Simulation summary

Formula  Space group  Method  Fermi-level DOS including spin-orbit effects [per eV per atom]
monoclinic Ni2ZrTe3 (nickel zirconium telluride)  C2/m  r2SCAN  0.52